According to r2SCAN+D3(BJ), C10H12P2O8S2 (P-1) has a volume of 11.2 Å³/atom.

At the MACE-MPA-0 (machine-learned potential) level, Pt2GeSi (Pmc21) shows a volume of 16.0 Å³/atom.

At the r2SCAN level, SnTiSe4 (P-42c) (pressure: 1.5 GPa) shows a volume of 28.1 Å³/atom.

At the LDA level, TiPt2Se6 (C2/m) shows a volume of 20.1 Å³/atom.